Calculated properties

r2SCAN gives Mn4CrV5 (space group P4/mmm, tetragonal) an elastic constant (C11) of 227 GPa, an elastic constant (C12) of 28.7 GPa, an elastic constant (C13) of 24.9 GPa, an elastic constant (C33) of 271 GPa, an elastic constant (C44) of 72.6 GPa and an elastic constant (C66) of 75.6 GPa. r2SCAN predicts that NaRbSeO3 (space group P-3m1, trigonal) has an elastic constant (C11) of 78.8 GPa, an elastic constant (C12) of 23.8 GPa, an elastic constant (C13) of 8.7 GPa, an elastic constant (C33) of 79.4 GPa, an elastic constant (C44) of 9.8 GPa and an elastic constant (C14) of -2.0 GPa. r2SCAN+rVV10 gives C26H16N4O4 (space group P-1) an elastic constant (C44) of 9.5 GPa, an elastic constant (C55) of 10.5 GPa, an elastic constant (C66) of 9.5 GPa, an elastic constant (C14) of 0.4 GPa, an elastic constant (C15) of 5.3 GPa and an elastic constant (C16) of -2.0 GPa. r2SCAN predicts that Sr3Pd6Bi2Sb (space group P-3m1) has an elastic constant (C11) of 86.1 GPa, an elastic constant (C12) of 46.7 GPa, an elastic constant (C13) of 41.1 GPa, an elastic constant (C33) of 43.2 GPa, an elastic constant (C44) of 26.6 GPa and an elastic constant (C14) of -1.0 GPa. r2SCAN gives α-Tb2S3 an elastic constant (C44) of 42.5 GPa, an elastic constant (C55) of 45.3 GPa and an elastic constant (C66) of 48.6 GPa. r2SCAN gives Mn3P (space group Cmcm) an elastic constant (C44) of 83.7 GPa, an elastic constant (C55) of 113 GPa and an elastic constant (C66) of 84.9 GPa. r2SCAN predicts that 6H-perovskite Ir2Ba3LiO9 has an elastic constant (C11) of 158 GPa, an elastic constant (C12) of 63.3 GPa, an elastic constant (C13) of 49.0 GPa, an elastic constant (C33) of 166 GPa and an elastic constant (C44) of 27.7 GPa. r2SCAN gives IrRh2Mg (space group Imm2, orthorhombic) an elastic constant (C11) of 400 GPa, an elastic constant (C12) of 117 GPa, an elastic constant (C13) of 144 GPa, an elastic constant (C22) of 432 GPa, an elastic constant (C23) of 153 GPa and an elastic constant (C33) of 356 GPa. r2SCAN predicts that Pd2Zr2P3 (space group C2/m, monoclinic) has an elastic constant (C11) of 227 GPa, an elastic constant (C12) of 96.9 GPa, an elastic constant (C13) of 113 GPa, an elastic constant (C22) of 223 GPa, an elastic constant (C23) of 113 GPa and an elastic constant (C33) of 229 GPa. r2SCAN gives Sc3IrC4 (space group C2/m) an elastic constant (C46) of -9.7 GPa. r2SCAN predicts that Gd3(BO3)S3 (space group P-1) has an elastic constant (C45) of 3.6 GPa, an elastic constant (C46) of 1.6 GPa and an elastic constant (C56) of -2.7 GPa. r2SCAN predicts that Ti2CuSe4 (space group Fd-3m, cubic) has an elastic constant (C11) of 117 GPa, an elastic constant (C12) of 64.7 GPa and an elastic constant (C44) of 36.0 GPa. r2SCAN predicts that La7Ta3W4O30 (space group P-1) has an elastic constant (C24) of -2.7 GPa, an elastic constant (C25) of 4.7 GPa, an elastic constant (C26) of 0.0 GPa, an elastic constant (C34) of -3.8 GPa, an elastic constant (C35) of -4.5 GPa and an elastic constant (C36) of -2.8 GPa. r2SCAN predicts that Al3Ni7La2 (space group P2/m, monoclinic) has an elastic constant (C44) of 45.3 GPa, an elastic constant (C55) of 40.8 GPa, an elastic constant (C66) of 72.2 GPa, an elastic constant (C15) of -4.1 GPa, an elastic constant (C25) of 6.2 GPa and an elastic constant (C35) of -0.5 GPa. r2SCAN gives ZnTiO3 (space group P-1) an elastic constant (C45) of 12.0 GPa, an elastic constant (C46) of -8.1 GPa and an elastic constant (C56) of -7.7 GPa. r2SCAN predicts that Zn4Ti (space group Imma, orthorhombic) has an elastic constant (C11) of 189 GPa, an elastic constant (C12) of 56.1 GPa, an elastic constant (C13) of 91.2 GPa, an elastic constant (C22) of 190 GPa, an elastic constant (C23) of 53.9 GPa and an elastic constant (C33) of 186 GPa.